| compound | system | method | remark | result |
|---|---|---|---|---|
| GaSb-I | Ga–Ga defect pair (Ga_{Sb}–Ga_{Sb}), lowest-energy configuration for each charge state | hybrid DFT (HSE06) | not checked against measurements | change in formation energy at a hydrostatic volume change of +1.5% (charge -2, Fermi level at the valence band top) 44 meV; change in formation energy at +2% biaxial strain in the (001) plane in the most favourable orientation (charge -2, Fermi level at the valence band top) -279 meV; change in formation energy at +1% strain under uniaxial stress along [110] in the most favourable orientation (charge -2, Fermi level at the valence band top) -72 meV |
| beta-Si3N4 | Hf–Hf defect pair (Hf_{Si}–Hf_{Si}), lowest-energy configuration for each charge state | hybrid DFT (HSE06) | it may have changed its form; not checked against measurements | change in formation energy at a hydrostatic volume change of +1.5% (charge -2, Fermi level at the valence band top) -580 meV; change in formation energy at +2% biaxial strain in the (001) plane (charge -2, Fermi level at the valence band top) -1042 meV |